DFT results

We ran rev-vdW-DF2 on the band of the Hf-O stretch of OH bonded to Hf and Zr (one mode per cell) at the reacting site after the step Zr-O-H* + HfCl4 → Zr-O-HfCl3* + HCl (earlier: ZrCl4 binds at O-H and loses Cl as HCl, then H2O replaces the grafted group's Cl with OH, releasing HCl (three times)) on alpha-cristobalite SiO2 (101) surface carrying 4.9 × 10¹⁴ single silanols/cm² (supercell cross-section 1.6 nm²) (remark: the product may have lower forms) and found that its mean length of the stretching bonds is 2.181 Å.
We ran rev-vdW-DF2 on the band of the C-H stretch of CH3 bonded to Si (the lower in wavenumber of 2 such; one mode per cell) at the reacting site after the step SiMe3(NMe2) → SiMe3* + NMe2* on pristine (0001) face of beta-Si3N4 (supercell cross-section 1.5 nm²) (remark: the product may have lower forms) and found that its mean length of the stretching bonds is 1.108 Å.
We ran PBEsol on the band of the antisymmetric Hf-O stretch of O bonded to two Hf and Mo (one mode per cell) at the reacting site before the step O-MoF5* + H2O → O-MoF4(OH)* + HF (earlier: MoF6 binds at O-H and loses F as HF) on hydroxylated (-111) face of monoclinic-phase HfO2 with singly coordinated OH at 2.3 nm⁻² and bridging OH at 2.3 nm⁻² (supercell cross-section 1.3 nm²) (remark: other bonds also changed, which the equation doesn't show) and found that its mean length of the stretching bonds is 2.156 Å.
When the band of the Al-O stretch of O bonded to Al and Mo (the higher in wavenumber of 2 such; one mode per cell) at the reacting site after the step MoO2Cl2 → MoO2Cl* + Cl* on pristine Al(111) (supercell cross-section 1.1 nm²) is calculated with PBEsol (remark: the product may have lower forms), the mean length of the stretching bonds is 1.810 Å.
When the band of the N-C stretch of CH2 bonded to C and N (mixed with the C-C stretch of CH3 bonded to C; rock of CH3 bonded to C; 2 modes per cell) at the reacting site after the step O-H* + Hf(NEtMe)4 → O-Hf(NEtMe)3* + HNEtMe on (2×1)-reconstructed Ge(100) surface with each dimer capped by one OH and one H and all OH on the same side of the row (supercell cross-section 1.3 nm²) is calculated with r2SCAN+rVV10 (remark: the product may have lower forms), the mean length of the stretching bonds is 1.458 Å, the Cartesian force constant between the bond's two atoms (along the bond) is 18.6 eV/Å² and the share of the named motion in the band is 25 %.
We ran rev-vdW-DF2 on the band of the C-O stretch of CO bonded to Co and Ir (one mode per cell) at the reacting site after the step CoCp(CO)2 → Co(C5H5)(CO)* + CO* on pristine Ir(111) (supercell cross-section 1.0 nm²) (remark: the product may have lower forms) and found that its mean length of the stretching bonds is 1.186 Å.
When the band of the Mo-C stretch of C bonded to three Mo and O (one mode per cell) at the reacting site after the step W(CO)6 → W(CO)5* + CO* on bare Mo(110) (1.1 nm² cell) is calculated with r2SCAN+rVV10 (remark: the product may have lower forms), the mean length of the stretching bonds is 2.163 Å, the Cartesian force constant between the bond's two atoms (along the bond) is 7.8 eV/Å² and the share of the named motion in the band is 55 %.
When the band of the antisymmetric C-H stretch of CH3 bonded to Si (4 modes per cell) at the reacting site after the step SiMe3(NMe2) → SiMe3* + NMe2* on pristine (010) face of beta-Ga2O3 (supercell cross-section 1.4 nm²) is calculated with rev-vdW-DF2 (remark: the product may have lower forms), the mean length of the stretching bonds is 1.104 Å.